a shorted capacitor of polar (Pca21) Hf0.5Zr0.5O2 (001) between Hf-ended HfN(111) electrodes, 8 cation planes thick, ordered alloy, rock-salt HfN strained to fit the film, abrupt single-domain model, polarization counted from cubic fluorite, polarized from bottom to top, with one O moved from the film's outermost layer into the electrode at the top interface, one per 79 Å², neutral cell / r2SCAN+rVV10 (remark: not checked against measurements; the electrode is strained by up to 5.3%; the film became distorted at an interface) / excess Bader electron count due to the defect, summed over the bottom electrode's own atoms -0.22 / electron donation from the defect to the top electrode (TE) atoms by Bader partitioning -1.10 / Bader charge of the displaced O -1.21 e / z-depth of the moved O relative to the electrode's first metal plane (positive into the electrode) 2.09 angstrom